Computed values

## bare Ru(0001) slab, Cl atom (in Cl2Si; bonded to Si, and to Ru of the surface) of reacted SiHCl3 (split into Cl2Si (on Ru), H (on Ru) and Cl (on Ru)), surface coverage 0.99 nm⁻²
PBEsol ΔSCF on r2SCAN+rVV10 geometries results
remark: not checked against measurements; other products may be lower
ΔBE(Cl 2p3/2) vs. Cl bonded to Si in SiHCl3(g) (adsorbate-free surface work function Φ added): -2.61 eV

## Mo(110) (clean surface), reaction Mo(NMe2)4 → Mo(NMe2)3* + NMe2* (Mo(NMe2)4 = tetrakis(dimethylamido)molybdenum) at a full inhibitor layer of (dimethylamino)trimethylsilane (bound by SiMe3(NMe2) → SiC5H14N* + ½ H2; 2.0 per nm²), less one molecule per cell,, 1.54 nm² slab cell, gas phase at 10 Pa
transition-state theory on optB88-vdW//r2SCAN+rVV10 results
remark: not checked against measurements; with estimated vibrations
log10 of the net rate per site in s⁻¹ at 150 °C, ignoring competing reactions: 4.2
log10 of the net rate per site in s⁻¹ at 250 °C, ignoring competing reactions: 4.1
log10 of the net rate per site in s⁻¹ at 350 °C, ignoring competing reactions: 3.9

## amorphous InGaZnO4 (a-InGaZnO4), O atom (bonded to 2 Ga and 1 Zn; 3.65 Å from the defect) at an O vacancy (charge +2; the missing O was bonded to 2 Ga and 1 Zn; nearest metals Zn at 1.9 Å, Ga at 2.1 Å, Ga at 2.7 Å, In at 3.6 Å and Ga at 3.8 Å)
LAK on r2SCAN geometries results
remark: such values missed their lab check; a learned potential made the glass; includes a lasting rearrangement of the glass
NQCC C_Q for ¹⁷O: 4.79 MHz

## Li + Ta system (two neutral atoms in free space), pair energy minus the sum of the isolated-atom energies, lowest state found
scalar-relativistic CCSD(T) results
remark: not checked against measurements
interaction energy at a separation of 0.125 Å: 9206.2 eV
interaction energy at a separation of 0.15 Å: 6572.5 eV
interaction energy at a separation of 0.2 Å: 3632.4 eV
interaction energy at a separation of 0.25 Å: 2196.1 eV
interaction energy at a separation of 0.3 Å: 1428.4 eV
interaction energy at a separation of 0.35 Å: 976.0 eV

## reaction Ir(MeCp)(chd)(g) + 63/2 N2O(g) → Ir(s) + 12 CO2(g) + 63/2 N2(g) + 15/2 H2O(g), chd: 1,3-cyclohexadiene
ωB97M(2) with measured sublimation enthalpies results
remark: the same calculation in ωB97M-V missed its lab check
ΔH_298K for the reaction: -95.88 eV

## gas-phase reaction Hf(iPr)(NMe2)3 → HfH(NMe2)3 + propene
CCSD(T)//PBE0-D3(BJ) results
remark: not checked against measurements
H_TS − H_reactants at 298 K, single step: 137.6 kJ mol⁻¹

## gas-phase reaction ZrCl3Br → ZrCl3 + Br
PBE0-D3(BJ) results
remark: not checked against measurements
bond strength as the dissociation enthalpy at T = 298 K: 406.6 kJ mol⁻¹
entropy of reaction, ΔS_rxn (T = 298 K, P = 1 bar): 133 J/(mol K)

## H-terminated Si0.5Ge0.5(001)-(2×1) apart from the reaction site, pseudomorphically strained to Si (−2.0%), reaction SiH2Cl2(g) → SiH2Cl* + Cl* (dissociative adsorption) at the two atoms of one dimer (bare Si and bare Si), surface cell area 2.36 nm²
RPBE//r2SCAN+rVV10 results
remark: r2SCAN+rVV10 missed its lab check on barriers; one random arrangement of the alloy
energy barrier measured from the adsorbed state: 0.11 eV
energy of the transition state above the separated reactants: 0.26 eV
activation energy of the reverse reaction: 1.83 eV
effective energy barrier (largest climb from any state to any later state on the path): 0.26 eV

## SF4 adsorbed on bare W(110), coverage 0.88 per nm², reacted: split into S (on W) and 4 × F (on W), 4 S-F bonds opened
rev-vdW-DF2 results
remark: the same calculation in r2SCAN+rVV10 missed its lab check; other products may be lower
reactive chemisorption energy, gas-phase reference (negative = exothermic): -10.91 eV

## non-crystalline SiO2 with 4.1 surface OH groups per square nanometer, reaction Ru(tmm)(CO)3 → Ru(tmm)(CO)2* + CO (Ru(tmm)(CO)3 = tricarbonyl(trimethylenemethane)ruthenium) at a full inhibitor layer of (3-aminopropyl)triethoxysilane (bound by APTES + H* → SiC7H18NO2* + C2H6O; 1.4 per nm²), 1.45 nm² slab cell, gas phase at 10 Pa
transition-state theory on rev-vdW-DF2//r2SCAN+rVV10 results
remark: not checked against measurements; from a constrained structure, not a true saddle; one patch of a glass that a learned potential made; other bonds change too; the slab has a lower form; with estimated vibrations
log10 of the net rate per site in s⁻¹ at 150 °C, ignoring competing reactions: -23.2
log10 of the net rate per site in s⁻¹ at 250 °C, ignoring competing reactions: -19.1
log10 of the net rate per site in s⁻¹ at 350 °C, ignoring competing reactions: -16.3

## M-phase (P21/c) HfO2 (-111) film with 6 layers of metal ions and vacuum on both sides, no surface passivation, Ba incorporated on Hf sites of the second cation layer from the top, 1 per 44 Å² cell along with 1 oxygen vacancy
r2SCAN on r2SCAN+rVV10 geometries results
remark: the same calculation in r2SCAN+rVV10 missed its lab check
segregation energy from the film's middle (negative if favorable): -0.324 eV per Ba

## N2O adsorbed on a free monolayer of h-BN, coverage 0.74 per nm², intact
RPBE-D3//r2SCAN+rVV10 results
remark: not checked against measurements
ΔE_ads (negative means binding): -0.15 eV

## O vacancy with added F near the interface of amorphous Al2O3 on β-Ga2O3(-201), 1.1 Å into the β-Ga2O3 from interface 1
HISS results
remark: one site in one model; shallow levels aren't counted
stable charge across the gap of β-Ga2O3: 1 e

## β-Si3N4 [P63/m], Al on Si's site next to C on N's site, charge +1, spin 1/2, on the N site with 3 Si at a mean 1.73 Å, about C1 symmetry, nucleus: Si with 3 N at 1.71 to 1.73 Å and 1 C at 1.93 Å, 1.93 Å from the atom with the most spin, the lower in isotropic coupling's size of 2 such
PBEsol on HSE06 geometries results
spin-up minus spin-down electron count in the atom's Voronoi cell: 0.008 electrons

## amorphous multicomponent oxide with In, Ga and Zn cations in a mole ratio of 1:4:1, Ga atom (with a share of the trapped electrons; neighbours O at 1.89, 1.97 and 1.99 Å; nearest metal Zn at 2.37 Å; 2.51 Å from the defect) at interstitial H (charge -1; as a hydroxyl; nearest metals Ga at 2.4 Å, Ga at 2.4 Å, Ga at 2.4 Å, Ga at 2.5 Å and Ga at 2.8 Å)
r2SCAN meta-GGA results
remark: not checked against measurements; a learned potential made the glass; it may ionize in a larger cell; metals trap two of the electrons, and in HSE06 such forms are almost never as stable as charge +1; without the cell's charged background, about 0.2 eV higher per unit of positive charge; with the core hole its sign may differ
Ga 1s BE shift (initial state only) vs. mean Ga BE of the defect-free film: -0.31 eV
initial-state gallium 1s core-electron binding energy minus that of the same atom without the defect: -0.55 eV

## gas-phase reaction Ta(NtBu)(NEt2)3 + HF → Ta(NtBu)F(NEt2)2 + HNEt2
transition-state theory on r2SCAN-D4//PBE0-D3(BJ) results
remark: not checked against measurements; the reactants first form a complex; the barrier from the reactants' complex may be much higher
log10 of the effective first-order rate constant in s⁻¹ for 100 Pa of coreactant at 200 °C: 6.6
log10 of the effective first-order rate constant in s⁻¹ for 100 Pa of coreactant at 300 °C: 5.8
log10 of the effective first-order rate constant in s⁻¹ for 100 Pa of coreactant at 400 °C: 5.3

## cubic Laves phase SrPd2, r2SCAN-optimized geometry
HSE06 + Boltzmann transport with a constant mean free path results
remark: the same calculation in r2SCAN missed its lab check; the mean Hall coefficient's sign depends on the scattering that is assumed
ordinary low-field Hall coefficient R_H at 295 K (negative for electrons): -16.4 ×10⁻¹⁰ m³/C

## vacuum-separated ZrO2 (111) slab containing 5 cation planes and constructed from the non-centrosymmetric orthorhombic structure (space group Pca2_1), polar axis c, in-plane lattice relaxed, with areas as cut, with 1 × (OH⁻ added on the positive face and H⁺ added on the negative face) per 46 Å² cell
r2SCAN+rVV10 results
remark: not checked against measurements; sensitive to the arrangement of H
vacuum level (VL) offset of the +P face with respect to the −P face: -0.04 eV
ionisation energy change ΔIE from the bare film (bulk band-edge reference, two-face average): -0.93 eV

## amorphous In-Ga-Zn oxide (In:Ga:Zn = 4:2:3), O atom (bonded to 3 In; 3.93 Å from the defect) at interstitial H (charge -1; as a hydroxyl; nearest metals In at 2.3 Å, Zn at 2.5 Å, In at 2.6 Å, Zn at 2.8 Å and In at 2.9 Å)
LAK on r2SCAN geometries results
remark: such values missed their lab check; a learned potential made the glass; metals trap two of the electrons, and in HSE06 such forms are almost never as stable as charge +1; includes a lasting rearrangement of the glass
NQCC C_Q for ¹⁷O: 3.36 MHz

## SiHI3(ads) on NiSi(111) with Ni/Si termination
RPBE//rev-vdW-DF2 results
remark: the same calculation in rev-vdW-DF2 missed its lab check
binding energy to the surface (negative if bound): 0.27 eV
formation energy relative to HI(g), SiH4(g) and H2(g): -1.54 eV

## MoF6 on an unpassivated Ge(100) wafer surface, p(2×2) with buckled dimers, non-dissociative adsorption, θ = 0.78 nm⁻²
r2SCAN+rVV10 results
remark: partly dissociated, with a bond stretched by over 18%; the gap nearly closes, so it's sensitive to the cell and method
net Bader charge of the adsorbate: -1.25 e
adsorbate-induced shift of the vacuum level: 0.88 eV
absolute value of the Hirshfeld magnetic moment on the adsorbate: 1.54 μ_B

## reactant complex of the gas-phase reaction Ru(C2H5)Cp(CO)2 + Si(OH)(CH3)(OSiH3)2 → Ru(OSi(CH3)(OSiH3)2)Cp(CO)2 + C2H6, singlet; second reactant: a molecular model of a silanol beside a methyl; surface modeled: a low-k organosilicate
PW6B95-D3(BJ)//ωB97X-D3(BJ) results
remark: not checked against measurements
ΔH_298 with respect to the isolated reactants: -31.4 kJ mol⁻¹

## organosilicate glass (SiCOH) with one methyl group to three Si (modelled as Si30C10O55H30), reaction Si-CH3 + H2 → Si-H + CH4 of one molecule with one Si-CH3 bond, at one 1.84 Å bond picked as typical, with the attacked Si bonded to 3 O and 1 C, and the leaving C to 3 H and 1 Si at angles of 111°, 111° and 111° to the bond
PBE0-D3(BJ) on r2SCAN+rVV10 geometries results
remark: not checked against measurements; the glass is a bond-switching model
pre-reactive complex energy relative to the separated reactants (free molecule and empty glass): -0.07 eV

## non-crystalline HfAl2O5, one H2O molecule, transition state with closest guest–host pair H···O at 1.30 Å, in one cell's bottleneck centred 1.73 Å from the nearest atom of the glass without the guest
r2SCAN+rVV10 results
remark: a learned potential made the glass; for the intact gas, which may also react with the glass
total Bader charge of the molecule: -0.06 e
longest intramolecular bond length: 1.050 Å
max. atomic displ. (host atoms): 0.53 Å
strain energy stored in the glass: 1.46 eV